[MACE-MPA-0 (machine-learned potential)] FeRh6Pd (Pmm2) (remark: not the ground state): bulk modulus = 223 GPa
[SevenNet-l3i5 (machine-learned potential)] NiCo2Mn (I-4m2, No. 119) (remark: without LO-TO splitting): ω_max(Γ) = 291 cm^-1